DFT results

## Mg3Al2P4 (C2/c), at 6 GPa
WC results
computed minimum direct energy gap: 1.348 eV

## Y3Ga5O12 (Ia-3d)
DFT (r2SCAN) results
formation energy from the elements: -2.83 eV atom⁻¹

## HfNb2MoC4 (C2/m), +0.75% uniaxial strain along [001]
MS-PBEl results
atomic volume: 11.3 Å^3/atom

## MgB2GeO6 (R-3), +1.5% shear strain between [1-100] and [0001]
DD-r2SCANH results
computed band gap: 8.43 eV